Simulation summary

Calculations on the reaction Mo((CH3)3CNH)((CH3)3CN)(NH3)* → Mo((CH3)3CN)(NH3)* + (CH3)3CNH* on Mo/N-terminated β-Mo2N(001) with rev-vdW-DF2 (remark: the program warned about an electronic state) yield a stretched Mo-N bond length in the TS geometry (bond breaking) of 3.08 Å, a ν‡ (magnitude of the imaginary frequency, fixed slab) of 164 cm⁻¹, a q_ads(TS), net Bader charge of -0.52 e and a ZPE difference between transition state and initial state of -0.04 eV.